Computed values

formula; space group; case; method; remark; result
LaTi2Ga2; I4/mmm, no. 139; -; r2SCAN+rVV10; -; "N(E) within ~0.2 eV of E_F 0.772 states/eV per atom; spin polarization near E_F 7.92 %; maximum local spin moment 0.948 μ_B"
TiS; P-6m2, no. 187; -; r2SCAN-L; -; "N(E) within ~0.2 eV of E_F 0.180 states/eV per atom; ⟨v_F⟩ 2.229 10⁵ m/s"
ordered Sr0.5Ca0.5Mg2AlSn; Amm2, no. 38; -; r2SCAN+D3(BJ); -; N(E) within ~0.2 eV of E_F 0.246 states/eV per atom
RuRh2Pt; I-4m2; -; TPSS; -; "N(E) within ~0.2 eV of E_F 1.212 states/eV per atom; ⟨v_F⟩ 4.421 10⁵ m/s"
ordered SrRu2SiAs0.5P0.5; Amm2, no. 38; -2% [010] uniaxial strain; PBEsol; -; "N(E) within ~0.2 eV of E_F 0.473 states/eV per atom; strain energy per atom 5.774 meV atom⁻¹; uniaxial stress (tension positive) -5.206 GPa"
Ti2Rh2Co3Ni; Fmmm, no. 69; +2.4% [001] uniaxial strain; WC; -; N(E) within ~0.2 eV of E_F 1.172 states/eV per atom
ZnPb2Sn2Te5; Imm2, no. 44; -; r²SCAN; -; N(E) within ~0.2 eV of E_F 0.095 states/eV per atom
NbVB8; C2/m, no. 12; at a pressure of 6 GPa; LDA; -; N(E) within ~0.2 eV of E_F 0.315 states/eV per atom
YCo2Zn; R3m, no. 160; -; WC; -; "N(E) within ~0.2 eV of E_F 1.027 states/eV per atom; ⟨v_F⟩ 2.286 10⁵ m/s; spin polarization near E_F -35.65 %; maximum local spin moment 1.229 μ_B"
Fe2CoGa; F-43m; -; WC; -; "N(E) within ~0.2 eV of E_F 0.875 states/eV per atom; ⟨v_F⟩ 2.855 10⁵ m/s; spin polarization near E_F -41.20 %; maximum local spin moment 2.555 μ_B"
NbVFe; Imma; -; rMS-RPBEl; -; N(E) within ~0.2 eV of E_F 1.130 states/eV per atom
T′-La2CuO4; I4/mmm, no. 139; -; revTPSS; -; N(E) within ~0.2 eV of E_F 0.115 states/eV per atom
ordered Ta0.5Nb0.5W2Mo; P-4m2, no. 115; -; SCAN+rVV10; -; N(E) within ~0.2 eV of E_F 0.404 states/eV per atom
Mg7Sn; P-6m2; -; HSE06; doubtful; N(E) within ~0.2 eV of E_F 0.410 states/eV per atom
VTa; P4/nmm, no. 129; same cell size and shape as VW; LDA; -; "N(E) within ~0.2 eV of E_F 1.343 states/eV per atom; ⟨v_F⟩ 4.402 10⁵ m/s"
Co3PtN; Pm-3m, no. 221; biaxial ε_∥ = +2%, (001) plane; LDA (VWN); -; "N(E) within ~0.2 eV of E_F 1.139 states/eV per atom; spin polarization near E_F -65.55 %; maximum local spin moment 1.533 μ_B"
BaLaAg2Sb2; P-3m1, no. 164; -; PBEsol; -; "N(E) within ~0.2 eV of E_F 0.581 states/eV per atom; G_VRH 28.65 GPa; Hill-averaged Young's modulus 73.35 GPa; elastic tensor component C11 116.7 GPa; elastic tensor component C12 42.06 GPa; elastic tensor component C13 40.74 GPa"
PtNiGe2; Pmc21, no. 26; -; vdW-DF-cx; -; N(E) within ~0.2 eV of E_F 0.302 states/eV per atom
ordered Sn0.375Ge0.25Si0.375; P3m1, no. 156; -; PBEsol; -; "N(E) within ~0.2 eV of E_F 0.185 states/eV per atom; G_VRH 28.09 GPa; Hill-averaged Young's modulus 72.75 GPa; elastic tensor component C11 90.43 GPa; elastic tensor component C12 43.19 GPa; elastic tensor component C13 35.33 GPa"
Sc3PdAg2; P4/mmm, no. 123; -; TM; -; N(E) within ~0.2 eV of E_F 0.796 states/eV per atom
MgYAu2Cd2; P-3m1, no. 164; -; PBEsol; -; "N(E) within ~0.2 eV of E_F 0.487 states/eV per atom; G_VRH 21.61 GPa; Hill-averaged Young's modulus 59.73 GPa; elastic tensor component C11 147.6 GPa; elastic tensor component C12 100.2 GPa; elastic tensor component C13 50.02 GPa"
RuSi2Al6; P-62m, no. 189; same cell size and shape as RuGa2Al6; r2SCAN+SOC; doubtful; N(E) within ~0.2 eV of E_F 0.367 states/eV per atom
4H-Ag; P63/mmc, no. 194; biaxial ε_∥ = +2%, (0001) plane; PBEsol; -; "N(E) within ~0.2 eV of E_F 0.275 states/eV per atom; ⟨v_F⟩ 13.44 10⁵ m/s; half-trace of the in-plane stress tensor (compression negative) 3.633 GPa"
Ir2PdGa3; P4/mmm; +1.5% shear strain between [100] and [001]; r²SCAN; -; "N(E) within ~0.2 eV of E_F 0.221 states/eV per atom; strain energy per atom 0.442 meV atom⁻¹; shear stress component 0.713 GPa"
ZrNiCuIn; F-43m, no. 216; -; LDA; -; "N(E) within ~0.2 eV of E_F 0.412 states/eV per atom; ⟨v_F⟩ 4.076 10⁵ m/s"
NbWTiC3; Cm, no. 8; -; HSEsol; -; N(E) within ~0.2 eV of E_F 0.486 states/eV per atom
B1 NbC; -; +2.25% [111] uniaxial strain; r²SCAN; -; "N(E) within ~0.2 eV of E_F 0.358 states/eV per atom; ⟨v_F⟩ 8.265 10⁵ m/s; strain energy per atom 7.593 meV atom⁻¹; uniaxial stress (tension positive) 9.950 GPa"
CoV2S6; C2/m, no. 12; -; MVS; -; "N(E) within ~0.2 eV of E_F 0.364 states/eV per atom; spin polarization near E_F 87.67 %; maximum local spin moment 0.602 μ_B"
B1 GaSb; -; -; WC; -; "N(E) within ~0.2 eV of E_F 0.572 states/eV per atom; ⟨v_F⟩ 11.58 10⁵ m/s"
HfV5W2; I4/mmm, no. 139; -; r²SCAN; -; N(E) within ~0.2 eV of E_F 1.447 states/eV per atom
TaTiW8; P-1, no. 2; -; LDA; -; N(E) within ~0.2 eV of E_F 0.466 states/eV per atom
Mo2N; P-31m, no. 162; same cell size and shape as Nb2N; WC; -; N(E) within ~0.2 eV of E_F 0.711 states/eV per atom